First-principles data

RhPtNiAl3 (P4mm), germanium dopant on an aluminum site (next to 6 Al, 4 Pt and 4 Rh), 1 in 12 by DFT (r2SCAN) → lattice constant a 2.924 Å, lattice constant c 9.266 Å, mean distance from the doped site to its 14 nearest neighbours 2.796 Å, change in volume per atom 0.498 %
Heusler TiPd2Al by DFT (r2SCAN) → lattice constant a 6.211 Å, density 7.976 g/cm³, mean distance to the nearest neighbour 2.689 Å, shortest distance between two atoms 2.689 Å
NbSnPtS6 (P3m1), Ta substituting for Pt, 1 in 4 by r2SCAN+rVV10 → lattice constant a 3.519 Å, lattice constant c 17.41 Å, mean distance from the doped site to its 6 nearest neighbours 2.482 Å, change in volume per atom 0.698 %
RhPtGe2 (Pmn21), ruthenium dopant on a rhodium site, 1 in 8 by DFT (r2SCAN) → lattice constant a 3.600 Å, lattice constant b 5.565 Å, lattice constant c 6.275 Å, mean distance from the doped site to its 10 nearest neighbours 2.710 Å, change in volume per atom -0.105 %